Computed values

Formula, Case, Method, Remark, Result
a-In–Ga–Zn–O with cation ratio In:Ga:Zn = 1:1:2, "O atom (bonded to 1 In and 2 Zn at 1.95 to 2.05 Å), quenched sample no. 6, free of defects", r2SCAN with semicore states, such values missed their lab check; a learned potential made the glass, oxygen-17 quadrupolar coupling C_Q 5.52 MHz
a-InGaZnO4 at a low density of 5.24 g/cm³, "O atom (bonded to 1 In and 2 Ga; 3.09 Å from the defect) at interstitial H (charge +1; as a hydroxyl; nearest metals In at 2.6 Å, Zn at 2.7 Å, Zn at 2.7 Å, Zn at 2.7 Å and Ga at 3.3 Å)", HSE06 on r2SCAN geometries, such values missed their lab check; a learned potential made the glass, oxygen-17 quadrupolar coupling C_Q 5.65 MHz
amorphous In-Zn oxide (In:Zn = 1:5), "O atom (bonded to 4 Zn; 3.72 Å from the defect) at interstitial H (charge -1; as a hydroxyl; nearest metals Zn at 2.4 Å, Zn at 2.5 Å, Zn at 2.5 Å, Zn at 2.5 Å and Zn at 2.6 Å)", LAK on r2SCAN geometries, "such values missed their lab check; a learned potential made the glass; it may ionize in a larger cell; metals trap two of the electrons, and in HSE06 such forms are almost never as stable as charge +1", oxygen-17 quadrupolar coupling C_Q 2.44 MHz
a-In–Ga–Zn–O with cation ratio In:Ga:Zn = 2:2:1, "O atom (bonded to 2 In and 1 Ga; 3.05 Å from the defect) at interstitial H (charge -1; as H on metal; nearest metals In at 1.9 Å, In at 2.0 Å, Ga at 2.6 Å, Ga at 3.1 Å and In at 3.1 Å)", LAK on r2SCAN geometries, such values missed their lab check; a learned potential made the glass; usually not the lowest form at this charge, oxygen-17 quadrupolar coupling C_Q 5.06 MHz
amorphous In-Ga-Zn oxide (In:Ga:Zn = 1:1:4), "O atom (bonded to 1 In, 1 Ga and 1 Zn; 3.02 Å from the defect) at interstitial H (charge -1; as H on metal; nearest metals Zn at 1.6 Å, Zn at 2.0 Å, Zn at 2.5 Å, Zn at 2.7 Å and Zn at 3.1 Å)", HSE06 on r2SCAN geometries, such values missed their lab check; a learned potential made the glass; usually not the lowest form at this charge, oxygen-17 quadrupolar coupling C_Q 5.25 MHz
amorphous In-Ga-Zn oxide (In:Ga:Zn = 1:2:1), "O atom (bonded to 1 In, 2 Ga and 1 Zn; 3.10 Å from the defect) at an O vacancy holding one H (charge +1; as H on metal; the missing O was bonded to 1 In, 2 Ga and 1 Zn; nearest metals Ga at 1.8 Å, In at 2.0 Å, Ga at 2.5 Å, Zn at 2.6 Å and Ga at 3.7 Å)", r²SCAN, such values missed their lab check; a learned potential made the glass, oxygen-17 quadrupolar coupling C_Q 1.95 MHz; EFG tensor asymmetry 0.59
a-In–Ga–Zn–O with cation ratio In:Ga:Zn = 1:4:1, "O atom (bonded to 1 In and 2 Ga; 2.63 Å from the defect) at interstitial H (charge -1; as a hydroxyl; nearest metals Ga at 2.4 Å, Ga at 2.5 Å, Ga at 2.9 Å, In at 3.1 Å and Ga at 3.3 Å)", LAK on r2SCAN geometries, "such values missed their lab check; a learned potential made the glass; metals trap two of the electrons, and in HSE06 such forms are almost never as stable as charge +1", oxygen-17 quadrupolar coupling C_Q 5.04 MHz
amorphous In-Ga-Zn oxide (In:Ga:Zn = 2:1:2), "O atom (bonded to 3 In and 1 Zn; 2.68 Å from the defect) at an O vacancy holding two H (charge 0; as two H on metals; the missing O was bonded to 3 In and 1 Ga; nearest metals Ga at 1.9 Å, In at 2.3 Å, In at 2.6 Å, In at 2.6 Å and Ga at 3.3 Å)", r²SCAN, such values missed their lab check; a learned potential made the glass, oxygen-17 quadrupolar coupling C_Q -1.84 MHz; EFG tensor asymmetry 0.73
amorphous In-Ga oxide (In:Ga = 1:1), "O atom (bonded to 1 In and 3 Ga; 2.81 Å from the defect) at interstitial H (charge -1; as H on metal; nearest metals Ga at 1.5 Å, In at 1.9 Å, In at 3.1 Å, Ga at 3.2 Å and Ga at 3.2 Å)", HSE06 on r2SCAN geometries, such values missed their lab check; a learned potential made the glass; usually not the lowest form at this charge, oxygen-17 quadrupolar coupling C_Q -2.77 MHz
Ga2O3 with an amorphous structure, "O atom (bonded to 3 Ga; 2.61 Å from the defect) at an O vacancy holding one H (charge -1; as H on metal; the missing O was bonded to 3 Ga; nearest metals Ga at 1.5 Å, Ga at 1.7 Å, Ga at 2.2 Å, Ga at 2.9 Å and Ga at 3.4 Å)", HSE06 on r2SCAN geometries, "such values missed their lab check; a learned potential made the glass; metals trap two of the electrons, and in HSE06 such forms are almost never as stable as charge +1; includes a lasting rearrangement of the glass", oxygen-17 quadrupolar coupling C_Q 5.57 MHz
a-In–Ga–Zn–O with cation ratio In:Ga:Zn = 5:1:3, "O atom (bonded to 3 In at 2.05 to 2.19 Å), quenched sample no. 3, free of defects", r²SCAN, such values missed their lab check; a learned potential made the glass, oxygen-17 quadrupolar coupling C_Q 6.11 MHz; EFG tensor asymmetry 0.43
a-In–Ga–Zn–O with cation ratio In:Ga:Zn = 2:1:1, "O atom (bonded to 1 In, 1 Ga and 2 Zn; 3.04 Å from the defect) at interstitial H (charge -1; as H on metal; nearest metals In at 1.7 Å, In at 2.1 Å, Zn at 2.5 Å, In at 3.2 Å and In at 3.4 Å)", HSE06 on r2SCAN geometries, such values missed their lab check; a learned potential made the glass; usually not the lowest form at this charge; includes a lasting rearrangement of the glass, oxygen-17 quadrupolar coupling C_Q 3.97 MHz
a-In–Ga–Zn–O with cation ratio In:Ga:Zn = 1:3:2, "O atom (bonded to 1 In, 2 Ga and 1 Zn at 1.86 to 2.26 Å), quenched sample no. 3, free of defects", HSE06 on r2SCAN geometries, such values missed their lab check; a learned potential made the glass, oxygen-17 quadrupolar coupling C_Q -2.77 MHz
a-In–Ga–Zn–O with cation ratio In:Ga:Zn = 5:1:6, "O atom (bonded to 2 In and 1 Ga at 1.90 to 2.16 Å), quenched sample no. 4, free of defects", HSE06 on r2SCAN geometries, such values missed their lab check; a learned potential made the glass, oxygen-17 quadrupolar coupling C_Q 4.18 MHz
a-In–Ga–Zn–O with cation ratio In:Ga:Zn = 3:1:1, "O atom (bonded to 2 In and 1 Ga at 1.84 to 2.16 Å), quenched sample no. 4, free of defects", r2SCAN with semicore states, such values missed their lab check; a learned potential made the glass, oxygen-17 quadrupolar coupling C_Q 4.80 MHz
amorphous In-Zn oxide (In:Zn = 5:1), "O atom (bonded to 3 In; 3.50 Å from the defect) at an O vacancy holding two H (charge +2; as one H on metal and a hydroxyl; the missing O was bonded to 3 In; nearest metals In at 2.1 Å, In at 2.1 Å, In at 2.3 Å, In at 3.4 Å and In at 3.6 Å)", LAK on r2SCAN geometries, such values missed their lab check; a learned potential made the glass; includes a lasting rearrangement of the glass, oxygen-17 quadrupolar coupling C_Q 4.09 MHz